DFT results

crystal & symmetry & method & result \\
\hline
Chevrel phase Mo₆LiSe₈ & No. 148 & DFT-r2SCAN & volume per atom 20.9 Å³/atom \\
Hf₄MgN₅ & No. 87 & G0W0@r2SCAN & hot-electron lifetime at 2 eV (G0W0) 8.1 fs; electron IMFP at 2 eV (G0W0) 6.1 nm; electron IMFP at 5 eV (G0W0) 0.9 nm; quasihole lifetime at 2 eV from one-shot GW 4.7 fs; G0W0 hole inelastic mean free path at 2 eV 3.82 nm \\
MoSeS & No. 160 & r2SCAN+D4 & bulk modulus B 49 GPa \\
CaHf4Se8 & R-3m & DFT-r2SCAN & volume per atom 26.0 Å³/atom \\